Calculated properties

isolated Mo(ads) at step B (triangular microfacet) of Ir(111) | r²SCAN+rVV10 (remark: this method missed its lab check on barriers; the program warned about an electronic state) | Ea for hopping along the step foot: 0.806 eV